Computed values

Formula & Case & Theory & Remark & Rh 3d5/2 core-level binding energy relative to E$_{F}$ (calibrated against one experimental peak) [eV] & ΔBE(Rh 3d5/2) vs. the substrate peak [eV] \\
\hline
adsorbate-free Rh (111) facet & surface Rh atom (bonded to 9 Rh, and to Cl of the adsorbate; level with the adsorbate-free surface's top heavy atom; one of 4 alike) beside intact adsorbed WCl5, coverage = 1.01/nm2 & RPBE ΔSCF on r2SCAN+rVV10 geometries & its lab check passed, but had no case like this; includes a rearrangement of the slab; may be in another magnetic state; at best metastable, as a reacted form is lower & 306.77 & -0.45 \\